Relaxed structures from a DFT study of interstitial Be at the In core of the 30° Shockley partial in InP (F-43m)

They can include metastable forms and reference structures, such as a clean host or a free molecule. Learned potentials proposed many of the starting structures, and made any amorphous part.

The defect in the perfect supercell (BeIn288P288, net moment 1 μB), relaxed in r2SCAN:
577
Lattice="21.7031 -20.4618 0 21.7031 20.4618 0 0 0 16.707" pbc="T T T"
P 21.703 -17.902 0.001
In 24.116 -17.051 0.001
P 16.879 -14.488 0.001
P 24.112 -14.494 0
In 19.292 -13.637 0.001
In 26.523 -13.644 0.001
P 12.057 -11.08 0
P 19.289 -11.081 0
P 26.52 -11.086 0.001
In 14.468 -10.227 0
In 21.7 -10.23 0
In 28.93 -10.237 0.004
P 14.467 -7.67 0
P 21.699 -7.673 0
P 28.922 -7.678 0.004
In 9.647 -6.819 0
In 16.878 -6.818 0
In 24.109 -6.821 0.001
In 31.324 -6.824 0.018
P 9.645 -4.261 -0.001
P 16.879 -4.261 0
P 24.11 -4.264 0.002
P 38.608 -4.269 0.039
In 12.057 -3.409 -0.001
In 19.29 -3.41 0
In 26.517 -3.41 0.007
P 4.821 -0.853 -0.001
P 12.056 -0.851 -0.001
P 19.291 -0.852 0
P 26.524 -0.853 0.002
P 40.998 -0.849 0.004
In 0.006 0.005 0.002
In 7.233 -0.001 -0.001
In 14.468 0 -0.001
In 21.702 -0.002 0.001
In 28.931 0.003 0.005
In 36.166 0.024 0.018
P 7.232 2.556 0
P 14.468 2.559 -0.001
P 21.704 2.556 0
P 28.937 2.559 0.002
P 36.17 2.573 0.004
In 9.644 3.406 0
In 24.114 3.408 0.001
In 31.345 3.417 0.007
In 38.585 3.42 0.004
P 9.643 5.965 0.001
P 24.117 5.966 0.001
P 31.348 5.972 0.002
In 12.054 6.811 0.002
In 19.295 6.809 0.003
In 26.527 6.819 0.001
In 33.759 6.826 0.001
P 12.054 9.372 0.004
P 19.3 9.368 0.008
P 26.529 9.377 0.001
In 14.469 10.203 0.013
In 21.712 10.224 0.002
In 28.94 10.231 0.001
P 14.482 12.766 0.039
P 21.715 12.783 0.008
P 28.939 12.789 0
In 16.887 13.636 0.009
In 24.126 13.641 0.003
In 19.317 17.059 0.013
In 20.499 -17.047 2.089
P 20.496 -14.492 2.089
P 27.729 -14.495 2.089
In 15.673 -13.636 2.089
In 22.908 -13.64 2.089
P 15.673 -11.08 2.089
P 22.905 -11.083 2.089
P 30.139 -11.087 2.09
In 10.851 -10.227 2.088
In 18.084 -10.228 2.089
In 25.316 -10.232 2.089
P 10.851 -7.671 2.088
P 18.083 -7.671 2.088
P 25.313 -7.674 2.09
P 32.55 -7.678 2.091
In 13.263 -6.818 2.088
In 20.493 -6.819 2.088
In 27.721 -6.821 2.093
In 34.957 -6.824 2.109
P 6.028 -4.263 2.086
P 13.261 -4.261 2.088
P 20.495 -4.262 2.089
P 27.738 -4.264 2.087
P 34.971 -4.267 2.078
In 8.44 -3.41 2.087
In 15.672 -3.409 2.088
In 22.906 -3.411 2.091
In 30.152 -3.411 2.085
In 37.376 -3.402 2.109
P 1.208 -0.852 2.089
P 8.439 -0.853 2.088
P 15.673 -0.852 2.088
P 22.908 -0.854 2.089
P 30.146 -0.856 2.087
P 37.38 -0.848 2.091
In 3.621 0.001 2.089
In 10.851 -0.002 2.088
In 18.084 -0.001 2.087
In 25.319 0 2.091
In 32.558 -0.009 2.085
In 39.793 0.008 2.092
P 3.617 2.558 2.089
P 10.85 2.556 2.088
P 18.085 2.558 2.086
P 25.32 2.556 2.09
P 32.557 2.551 2.087
P 39.79 2.562 2.09
In 6.029 3.409 2.089
In 13.262 3.405 2.089
In 20.497 3.405 2.089
In 27.731 3.41 2.091
In 34.962 3.421 2.093
P 13.263 5.964 2.089
P 20.5 5.963 2.09
P 27.733 5.967 2.09
P 34.964 5.975 2.09
In 8.437 6.816 2.089
In 15.676 6.808 2.09
In 22.912 6.816 2.089
In 30.143 6.822 2.091
P 15.68 9.367 2.095
P 22.914 9.374 2.09
P 30.144 9.379 2.089
In 10.845 10.224 2.092
In 18.091 10.223 2.091
In 25.325 10.229 2.089
P 18.093 12.783 2.092
P 25.326 12.787 2.09
In 20.506 13.639 2.091
In 27.737 13.642 2.089
P 20.509 16.196 2.095
In 22.921 17.053 2.09
P 21.704 -17.902 4.177
In 24.116 -17.05 4.177
P 16.879 -14.49 4.177
P 24.113 -14.493 4.177
In 19.291 -13.638 4.177
In 26.524 -13.643 4.177
P 12.056 -11.079 4.177
P 19.289 -11.081 4.177
P 26.522 -11.085 4.177
In 14.467 -10.227 4.177
In 21.7 -10.23 4.177
In 28.932 -10.234 4.177
P 14.467 -7.67 4.177
P 21.698 -7.672 4.177
P 28.932 -7.676 4.177
In 9.648 -6.819 4.177
In 16.878 -6.818 4.177
In 24.107 -6.82 4.177
In 31.34 -6.824 4.177
P 9.644 -4.261 4.177
P 16.877 -4.261 4.177
P 24.118 -4.263 4.177
P 31.353 -4.266 4.178
P 38.593 -4.267 4.178
In 4.83 -3.41 4.177
In 12.056 -3.41 4.177
In 19.288 -3.409 4.177
In 26.531 -3.411 4.177
In 33.761 -3.411 4.178
P 4.824 -0.853 4.177
P 12.056 -0.853 4.177
P 19.289 -0.851 4.177
P 26.529 -0.854 4.177
P 33.764 -0.856 4.178
P 40.998 -0.85 4.177
In 0.005 0.004 4.177
In 7.236 0 4.177
In 14.467 -0.002 4.177
In 21.701 -0.002 4.177
In 28.94 -0.003 4.178
In 36.171 0.009 4.177
P 7.234 2.557 4.177
P 14.468 2.556 4.177
P 21.703 2.555 4.177
P 28.939 2.554 4.177
P 36.171 2.563 4.177
In 9.645 3.407 4.177
In 16.881 3.402 4.177
In 24.114 3.408 4.177
In 31.351 3.405 4.177
In 38.583 3.417 4.177
P 9.644 5.966 4.177
P 16.884 5.96 4.177
P 24.116 5.966 4.177
P 31.35 5.964 4.177
In 12.055 6.813 4.177
In 19.294 6.814 4.177
In 26.527 6.82 4.177
In 33.757 6.827 4.177
P 12.056 9.373 4.177
P 19.297 9.373 4.177
P 26.529 9.377 4.177
In 14.466 10.22 4.177
In 21.709 10.226 4.177
In 28.939 10.233 4.177
P 14.475 12.78 4.178
P 21.709 12.785 4.177
P 28.94 12.79 4.177
In 16.884 13.637 4.178
In 24.121 13.64 4.177
P 24.122 16.198 4.177
In 19.3 17.057 4.177
In 34.957 -6.824 6.247
In 37.377 -3.402 6.246
In 20.499 -17.047 6.264
P 20.496 -14.492 6.265
P 27.729 -14.495 6.265
In 15.673 -13.636 6.264
In 22.908 -13.64 6.265
P 15.673 -11.08 6.265
P 22.905 -11.083 6.265
P 30.139 -11.087 6.264
In 10.851 -10.227 6.265
In 18.084 -10.228 6.265
In 25.316 -10.232 6.264
P 10.852 -7.671 6.266
P 18.083 -7.671 6.265
P 25.313 -7.674 6.264
P 32.55 -7.678 6.263
In 13.263 -6.818 6.265
In 20.494 -6.819 6.265
In 27.721 -6.821 6.261
P 6.028 -4.262 6.268
P 13.261 -4.261 6.265
P 20.495 -4.262 6.264
P 27.739 -4.264 6.268
P 34.972 -4.268 6.279
In 8.44 -3.41 6.266
In 15.672 -3.409 6.266
In 22.906 -3.411 6.263
In 30.152 -3.411 6.271
P 1.208 -0.852 6.264
P 8.439 -0.853 6.266
P 15.673 -0.852 6.266
P 22.908 -0.854 6.265
P 30.146 -0.856 6.269
P 37.38 -0.848 6.263
In 3.621 0.001 6.265
In 10.851 -0.002 6.266
In 18.084 -0.001 6.266
In 25.319 0 6.263
In 32.558 -0.009 6.271
In 39.793 0.008 6.262
P 3.617 2.558 6.265
P 10.85 2.556 6.265
P 18.085 2.558 6.268
P 25.32 2.556 6.265
P 32.557 2.55 6.268
P 39.789 2.562 6.264
In 6.029 3.409 6.265
In 13.262 3.405 6.265
In 20.497 3.405 6.265
In 27.731 3.41 6.263
In 34.962 3.421 6.261
P 13.263 5.964 6.265
P 20.5 5.963 6.264
P 27.733 5.967 6.264
P 34.964 5.975 6.264
In 8.437 6.816 6.265
In 15.676 6.807 6.263
In 22.912 6.816 6.265
In 30.143 6.822 6.263
P 15.68 9.367 6.258
P 22.914 9.374 6.264
P 30.144 9.379 6.264
In 10.845 10.224 6.263
In 18.091 10.223 6.263
In 25.325 10.229 6.265
P 18.093 12.783 6.263
P 25.326 12.787 6.264
In 20.506 13.639 6.263
In 27.737 13.642 6.265
P 20.509 16.196 6.258
In 22.921 17.053 6.263
In 31.324 -6.824 8.336
P 38.608 -4.269 8.317
In 26.517 -3.41 8.348
In 36.166 0.024 8.336
In 31.345 3.417 8.348
P 19.3 9.368 8.346
In 14.469 10.203 8.341
P 14.482 12.766 8.317
P 21.715 12.783 8.346
In 16.887 13.636 8.346
In 19.317 17.059 8.341
P 21.703 -17.902 8.353
In 24.116 -17.051 8.353
P 16.879 -14.488 8.353
P 24.112 -14.494 8.353
In 19.291 -13.637 8.353
In 26.523 -13.644 8.353
P 12.057 -11.08 8.354
P 19.289 -11.081 8.353
P 26.52 -11.086 8.353
In 14.468 -10.227 8.353
In 21.7 -10.23 8.353
In 28.929 -10.237 8.35
P 14.468 -7.671 8.354
P 21.699 -7.673 8.353
P 28.922 -7.678 8.351
In 9.647 -6.819 8.354
In 16.878 -6.818 8.354
In 24.109 -6.821 8.353
P 9.645 -4.261 8.354
P 16.879 -4.261 8.354
P 24.11 -4.264 8.352
P 31.362 -4.268 8.368
In 4.821 -3.41 8.356
In 12.057 -3.409 8.354
In 19.29 -3.41 8.353
In 33.783 -3.427 8.39
P 4.821 -0.853 8.355
P 12.056 -0.851 8.354
P 19.291 -0.852 8.354
P 26.524 -0.853 8.353
P 33.769 -0.864 8.368
P 40.998 -0.849 8.35
In 0.006 0.005 8.351
In 7.233 -0.001 8.354
In 14.468 0 8.354
In 21.702 -0.002 8.353
In 28.931 0.003 8.35
P 7.232 2.556 8.354
P 14.468 2.559 8.355
P 21.704 2.556 8.354
P 28.937 2.559 8.353
P 36.17 2.573 8.351
In 9.644 3.406 8.353
In 16.879 3.411 8.356
In 24.114 3.408 8.353
In 38.585 3.42 8.35
P 9.643 5.965 8.353
P 16.879 5.972 8.359
P 24.117 5.966 8.353
P 31.348 5.972 8.352
In 12.054 6.811 8.351
In 19.295 6.809 8.351
In 26.527 6.819 8.353
In 33.759 6.826 8.353
P 12.054 9.372 8.351
P 26.529 9.377 8.353
In 21.712 10.224 8.352
In 28.94 10.232 8.353
P 28.939 12.789 8.354
In 24.126 13.641 8.351
P 24.11 16.198 8.359
In 20.503 -17.044 10.442
P 20.497 -14.489 10.442
P 27.726 -14.499 10.442
In 15.674 -13.635 10.441
In 22.909 -13.639 10.442
P 15.673 -11.079 10.442
P 22.905 -11.083 10.442
P 30.13 -11.093 10.441
In 10.852 -10.228 10.442
In 18.084 -10.228 10.442
In 25.315 -10.232 10.442
P 10.852 -7.671 10.442
P 18.084 -7.671 10.442
P 25.314 -7.675 10.442
P 32.51 -7.695 10.434
In 34.91 -6.898 10.352
In 13.263 -6.818 10.442
In 20.494 -6.819 10.442
In 27.721 -6.823 10.441
P 6.028 -4.263 10.443
P 13.262 -4.261 10.442
P 20.495 -4.262 10.442
P 27.717 -4.265 10.439
In 8.44 -3.409 10.442
In 15.673 -3.409 10.442
In 22.905 -3.41 10.441
In 30.117 -3.404 10.428
In 37.43 -3.333 10.352
P 1.2 -0.855 10.443
P 8.439 -0.852 10.442
P 15.674 -0.851 10.442
P 22.908 -0.853 10.442
P 30.137 -0.849 10.441
P 37.382 -0.804 10.434
In 3.615 -0.002 10.443
In 10.851 0.001 10.442
In 18.085 0 10.442
In 25.317 0 10.441
In 32.539 0.022 10.428
In 39.807 0.023 10.436
P 3.613 2.555 10.442
P 10.851 2.559 10.442
P 18.086 2.559 10.443
P 25.32 2.557 10.442
P 32.551 2.571 10.439
P 39.792 2.572 10.441
In 6.026 3.405 10.442
In 13.262 3.411 10.443
In 20.498 3.406 10.442
In 27.73 3.412 10.441
In 34.964 3.421 10.441
P 13.262 5.972 10.443
P 20.5 5.964 10.441
P 27.732 5.968 10.442
P 34.965 5.975 10.442
In 8.434 6.81 10.442
In 15.671 6.827 10.447
In 22.912 6.816 10.442
In 30.143 6.823 10.441
P 15.673 9.396 10.446
P 22.913 9.375 10.442
P 30.144 9.38 10.442
In 10.835 10.204 10.437
In 18.099 10.203 10.434
In 25.326 10.229 10.442
P 18.116 12.766 10.411
P 25.324 12.787 10.441
In 20.527 13.637 10.434
In 27.736 13.641 10.442
P 20.478 16.193 10.446
In 22.9 17.05 10.448
P 35.048 -4.322 10.586
P 21.697 -17.911 12.53
In 24.111 -17.056 12.53
P 16.879 -14.488 12.53
P 24.11 -14.498 12.53
In 19.292 -13.637 12.53
In 26.521 -13.646 12.53
P 12.057 -11.08 12.53
P 19.289 -11.081 12.53
P 26.519 -11.087 12.53
In 14.468 -10.227 12.53
In 21.7 -10.23 12.53
In 28.928 -10.238 12.531
P 14.468 -7.67 12.53
P 21.699 -7.673 12.53
P 28.927 -7.678 12.531
In 9.647 -6.819 12.53
In 16.879 -6.818 12.53
In 24.108 -6.821 12.53
In 31.333 -6.826 12.531
Be 36.174 -5.117 12.529
P 9.645 -4.261 12.53
P 16.879 -4.261 12.53
P 24.109 -4.264 12.53
P 31.299 -4.269 12.531
P 38.422 -4.321 12.532
In 4.822 -3.41 12.53
In 12.057 -3.409 12.53
In 19.29 -3.41 12.53
In 26.517 -3.408 12.53
In 33.652 -3.335 12.532
P 4.821 -0.853 12.53
P 12.057 -0.851 12.53
P 19.291 -0.852 12.53
P 26.523 -0.852 12.531
P 40.976 -0.864 12.53
P 33.748 -0.805 12.531
In 7.234 0 12.53
In 14.468 0 12.53
In 21.702 -0.002 12.53
In 28.93 0.005 12.531
In 36.17 0.016 12.531
P 7.234 2.559 12.53
P 14.468 2.559 12.53
P 21.704 2.556 12.53
P 28.936 2.56 12.531
P 36.171 2.568 12.531
In 9.646 3.412 12.53
In 16.879 3.41 12.53
In 24.115 3.408 12.531
In 31.344 3.418 12.531
In 38.585 3.42 12.53
P 9.649 5.973 12.53
P 16.88 5.972 12.53
P 24.117 5.966 12.531
P 31.348 5.973 12.53
In 12.061 6.828 12.53
In 19.296 6.811 12.53
In 26.527 6.82 12.531
In 33.759 6.827 12.53
P 12.061 9.397 12.53
P 19.298 9.372 12.53
P 26.529 9.377 12.53
In 21.712 10.224 12.531
In 28.94 10.232 12.53
In 14.468 10.273 12.53
P 21.711 12.784 12.53
P 28.939 12.789 12.53
P 14.468 12.957 12.532
In 16.988 13.563 12.532
In 24.124 13.639 12.53
P 24.11 16.197 12.53
In 19.249 17.036 12.53
In 21.696 20.453 12.53
P 35.047 -4.322 14.478
In 20.503 -17.044 14.619
P 20.497 -14.489 14.619
P 27.726 -14.499 14.619
In 15.674 -13.635 14.619
In 22.909 -13.639 14.619
P 15.673 -11.079 14.619
P 22.905 -11.083 14.619
P 30.13 -11.094 14.62
In 10.852 -10.228 14.619
In 18.084 -10.228 14.619
In 25.315 -10.233 14.619
P 10.852 -7.671 14.618
P 18.084 -7.671 14.619
P 25.314 -7.675 14.619
P 32.51 -7.695 14.628
In 13.263 -6.818 14.618
In 20.494 -6.819 14.619
In 27.721 -6.823 14.62
P 6.028 -4.263 14.618
P 13.262 -4.261 14.618
P 20.495 -4.262 14.619
P 27.717 -4.265 14.622
In 8.44 -3.409 14.618
In 15.673 -3.409 14.619
In 22.905 -3.41 14.62
In 30.116 -3.404 14.634
P 1.2 -0.855 14.618
P 8.439 -0.852 14.618
P 15.674 -0.851 14.618
P 22.908 -0.854 14.619
P 30.137 -0.849 14.621
P 37.382 -0.804 14.628
In 3.615 -0.002 14.618
In 10.851 0.001 14.618
In 18.085 0 14.618
In 25.317 0 14.62
In 32.539 0.022 14.634
In 39.807 0.023 14.624
P 3.613 2.555 14.618
P 10.851 2.559 14.618
P 18.086 2.559 14.618
P 25.32 2.557 14.619
P 32.551 2.572 14.622
P 39.792 2.572 14.62
In 6.026 3.405 14.618
In 13.262 3.411 14.618
In 20.498 3.406 14.619
In 27.73 3.412 14.62
In 34.964 3.421 14.62
P 13.262 5.972 14.618
P 20.5 5.964 14.619
P 27.732 5.968 14.619
P 34.965 5.975 14.619
In 8.434 6.81 14.619
In 15.671 6.827 14.613
In 22.912 6.816 14.619
In 30.143 6.823 14.62
P 15.673 9.397 14.614
P 22.913 9.375 14.619
P 30.144 9.38 14.619
In 10.835 10.204 14.624
In 18.099 10.203 14.627
In 25.325 10.229 14.619
P 25.324 12.787 14.619
In 20.527 13.637 14.627
In 27.736 13.641 14.619
P 20.478 16.193 14.614
In 22.9 17.051 14.613
In 34.91 -6.897 14.71
In 37.429 -3.333 14.711
P 18.117 12.766 14.651
P 31.361 -4.268 16.695
In 4.821 -3.41 16.705
In 33.782 -3.427 16.673
P 33.769 -0.864 16.695
In 16.879 3.411 16.705
P 16.879 5.972 16.702
P 24.11 16.198 16.702
